DFT results

compound  space group  method  result
NH6AsO4  I-42d  r²SCAN  electron density of states mass 0.53 m_e; effective density of conduction states at 300 K 9.7e+18 per cm³; distance to the next conduction band 2.32 eV; hole mass 12 m_e; hole density of states mass 19 m_e; effective density of valence states at 300 K 2e+21 per cm³
SrAu4Ge2  C2/m, #12  r²SCAN  states at the Fermi level 0.20 per eV per atom
ordered Mg1.5Zn4.5Ga  Immm, #71  r²SCAN  plasma frequency 6.82 eV; rms Fermi velocity 10.7 ×10⁵ m/s; resistivity times mean free path 11.9 ×10⁻¹⁶ Ω m²; lowest plasma frequency 6.13 eV; highest plasma frequency 7.55 eV; resistivity times mean free path along best axis 9.76 ×10⁻¹⁶ Ω m²
CsF·2H2O  Pmc21, #26  r2SCAN+rVV10  hole density of states mass 11 m_e; effective density of valence states at 300 K 9.3e+20 per cm³; distance to the next valence band 0.00 eV
P2Se  C2/m, #12  r2SCAN+rVV10  hole mass (at 12° from [101]) 0.22 m_e; hole mass (at 24° from c) 1.3 m_e; hole mass (along b) 2.2 m_e
HfZr2Ni3PdAs4  Pm, #6  r²SCAN  electrons per atom (filled shells, Hf 5d) 3.0; band centre from the Fermi level (filled shells, Hf 5d) -3.19 eV; electrons per atom (filled shells, Zr 4d) 3.2; band centre from the Fermi level (filled shells, Zr 4d) -3.02 eV; electrons per atom (filled shells, Ni 3d) 8.9; band centre from the Fermi level (filled shells, Ni 3d) -2.13 eV
Ca4BiAs2  I-42d, #122  r2SCAN+rVV10  mean Bader charge (Ca) 1.38 e; mean Bader charge (Bi) -1.70 e; mean Bader charge (As) -1.91 e
Ti4N3  R-3m  r²SCAN  density 5.19 g/cm³